DFT results

rock-salt NaBr, +2.25% shear strain between [110] and [001] by r2SCAN meta-GGA → mean distance to the closest neighbouring atom 2.974 Å, shortest center-to-vertex distance in the Na coordination polyhedron 2.974 Å, distance from Na to its farthest first-shell neighbor 2.974 Å
Nb2IrCu [#123], on the lattice of Nb2IrPd by r2SCAN meta-GGA → mean distance to the closest neighbouring atom 2.808 Å, ⟨d⟩ from the Cu site to its 12 NNs 2.847 Å
RuRh2Ag [P3m1], on the lattice of RuCo2Ag by r2SCAN meta-GGA → mean distance to the closest neighbouring atom 2.585 Å, ⟨d⟩ from the Rh site to its 12 NNs 2.638 Å
BeZn3Te4 [#121], +2% biaxial strain in the (001) plane, other dimensions held by r2SCAN meta-GGA → mean distance to the closest neighbouring atom 2.569 Å, shortest center-to-vertex distance in the Te coordination polyhedron 2.504 Å, distance from Te to its farthest first-shell neighbor 2.692 Å
ordered Ge0.5Si0.5O2 [#109], +2% uniaxial strain along [110], other dimensions held by r2SCAN meta-GGA → mean distance to the closest neighbouring atom 1.786 Å, shortest center-to-vertex distance in the O coordination polyhedron 1.763 Å, distance from O to its farthest first-shell neighbor 1.899 Å
AlNi4Sb [#216], on the lattice of MgNi4Sb by r2SCAN meta-GGA → mean distance to the closest neighbouring atom 2.538 Å, ⟨d⟩ from the Al site to its 16 NNs 2.853 Å
Hf2V2C3N [#47], on the lattice of Hf2Ta2C3N by DFT (PBEsol) → mean distance to the closest neighbouring atom 2.201 Å, ⟨d⟩ from the V site to its 6 NNs 2.256 Å
A15 V3Ir, +2.25% shear strain between [001] and [110] by r2SCAN meta-GGA → mean distance to the closest neighbouring atom 2.444 Å, shortest center-to-vertex distance in the Ir coordination polyhedron 2.642 Å, distance from Ir to its farthest first-shell neighbor 2.675 Å
LaAu5F8 [#119], on the lattice of LaAg5F8 by HSE06 hybrid DFT → mean distance to the closest neighbouring atom 2.226 Å, ⟨d⟩ from the Au site to its 4 NNs 2.434 Å
NaSr2LaSe4 [#10], -1.5% biaxial strain in the (001) plane, other dimensions held by r2SCAN meta-GGA → mean distance to the closest neighbouring atom 3.010 Å, shortest center-to-vertex distance in the Se coordination polyhedron 2.975 Å, distance from Se to its farthest first-shell neighbor 3.119 Å
La2CoRh2Ni [#12], +1.6% uniaxial strain along [010], other dimensions held by r2SCAN meta-GGA → mean distance to the closest neighbouring atom 2.721 Å, shortest center-to-vertex distance in the Co coordination polyhedron 2.569 Å, distance from Co to its farthest first-shell neighbor 2.651 Å
Sc6CoNi3Zn2 [I4mm], +1.6% biaxial strain in the (001) plane, other dimensions held by r2SCAN meta-GGA → mean distance to the closest neighbouring atom 2.771 Å, shortest center-to-vertex distance in the Zn coordination polyhedron 2.881 Å, distance from Zn to its farthest first-shell neighbor 3.316 Å
Y2SSe2 [#12], on the lattice of Sc2SSe2 by r2SCAN meta-GGA → mean distance to the closest neighbouring atom 2.668 Å, ⟨d⟩ from the Y site to its 6 NNs 2.713 Å
MgHf2C [#194], on the lattice of MgTi2C by r2SCAN meta-GGA → mean distance to the closest neighbouring atom 2.402 Å, ⟨d⟩ from the Hf site to its 3 NNs 2.185 Å
SrPbF4 [#166], on the lattice of SrCaF4 by r2SCAN meta-GGA → mean distance to the closest neighbouring atom 2.415 Å, ⟨d⟩ from the Pb site to its 8 NNs 2.456 Å
Sc2BiSe [#166], on the lattice of In2BiSe by DFT (PBEsol) → mean distance to the closest neighbouring atom 2.956 Å, ⟨d⟩ from the Sc site to its 6 NNs 3.009 Å
Bi3Sb2Se [#164], on the lattice of Bi3Sb2Te by r2SCAN meta-GGA → mean distance to the closest neighbouring atom 3.177 Å, ⟨d⟩ from the Se site to its 6 NNs 3.180 Å
LaVO4 [C2/c], on the lattice of LaNbO4 by DFT (PBEsol) → mean distance to the closest neighbouring atom 1.844 Å, ⟨d⟩ from the V site to its 4 NNs 1.726 Å
VRh3 [#221], +1.5% uniaxial strain along [111], other dimensions held by r2SCAN meta-GGA → mean distance to the closest neighbouring atom 2.668 Å, shortest center-to-vertex distance in the Rh coordination polyhedron 2.668 Å, distance from Rh to its farthest first-shell neighbor 2.695 Å
CaGa3Al [#107], on the lattice of BaGa3Al by r2SCAN meta-GGA → mean distance to the closest neighbouring atom 2.783 Å, ⟨d⟩ from the Ca site to its 16 NNs 3.514 Å
MoSSe [P21/m], on the lattice of ZrSSe by r2SCAN+rVV10 → mean distance to the closest neighbouring atom 2.479 Å, ⟨d⟩ from the Mo site to its 6 NNs 2.598 Å
CdSnP2 chalcopyrite, +4.5% shear strain between [001] and [100] by HSE06 hybrid DFT → mean distance to the closest neighbouring atom 2.526 Å, shortest center-to-vertex distance in the Cd coordination polyhedron 2.571 Å, distance from Cd to its farthest first-shell neighbor 2.593 Å
W3N [#182], on the lattice of Ti3N by r2SCAN meta-GGA → mean distance to the closest neighbouring atom 2.121 Å, ⟨d⟩ from the W site to its 2 NNs 2.121 Å
Cd2Hg2ZnSe5 [R3m], +2.4% biaxial strain in the (10-10) plane, other dimensions held by r2SCAN meta-GGA → mean distance to the closest neighbouring atom 2.633 Å, shortest center-to-vertex distance in the Hg coordination polyhedron 2.690 Å, distance from Hg to its farthest first-shell neighbor 2.712 Å
Al2B6N5P3 [P3m1], -4.5% biaxial strain in the (0001) plane, other dimensions held by r2SCAN meta-GGA → mean distance to the closest neighbouring atom 1.670 Å, shortest center-to-vertex distance in the N coordination polyhedron 1.536 Å, distance from N to its farthest first-shell neighbor 1.834 Å
SrMgCu2Si2 [P-3m1], on the lattice of SrMgPt2Si2 by r2SCAN meta-GGA → mean distance to the closest neighbouring atom 2.647 Å, ⟨d⟩ from the Cu site to its 7 NNs 2.612 Å
Co4PtAl5 [#123], +2.25% shear strain between [110] and [001] by r2SCAN meta-GGA → mean distance to the closest neighbouring atom 2.448 Å, shortest center-to-vertex distance in the Pt coordination polyhedron 2.638 Å, distance from Pt to its farthest first-shell neighbor 2.805 Å
Hf3CN2 [#71], on the lattice of Ti3CN2 by r2SCAN meta-GGA → mean distance to the closest neighbouring atom 2.127 Å, ⟨d⟩ from the Hf site to its 6 NNs 2.132 Å
ordered Ba0.5Ca0.5Te [#160], on the lattice of BaSrTe2 by r2SCAN meta-GGA → mean distance to the closest neighbouring atom 3.378 Å, ⟨d⟩ from the Ca site to its 6 NNs 3.323 Å
RePd2 [#63], on the lattice of ReNi2 by r2SCAN meta-GGA → mean distance to the closest neighbouring atom 2.526 Å, ⟨d⟩ from the Pd site to its 12 NNs 2.554 Å
ScAuF6 [#148] by DFT (PBEsol) → mean distance to the closest neighbouring atom 2.022 Å, ⟨d⟩ from the Sc site to its 6 NNs 2.010 Å
K3Ag3P2 [#166], on the lattice of K3Ag3As2 by r2SCAN meta-GGA → mean distance to the closest neighbouring atom 2.859 Å, ⟨d⟩ from the P site to its 3 NNs 2.471 Å